formula	system	method	remark	result
interstitial-type H defect near the boundary of non-crystalline ZrO₂ on non-crystalline Al₂O₃	2.8 Å into the amorphous ZrO2 from interface 1, bonded to 1 O at charge +1, bonded to 2 Zr at charge -1	r2SCAN	one site in one model; a metastable level in HSE06; the H stays a proton, with its electrons on the stack's own atoms; the same calculation in HSE06 missed its lab check	ε(0/-1) − E_VBM, a-ZrO₂ 2.49 eV
interstitial-type H defect near the boundary of non-crystalline ZrO₂ on non-crystalline SiO₂	0.8 Å into the amorphous SiO2 from interface 1, bonded to 1 O at charge +1, bonded to 1 Zr at charge -1	TASK	one site in one model; a metastable level in HSE06; the H stays a proton, with its electrons on the stack's own atoms; not converged with the cell's size; its depth differs with its charge; the same calculation in HSE06 missed its lab check	ε(+1/0) − E_VBM, a-ZrO₂ 4.49 eV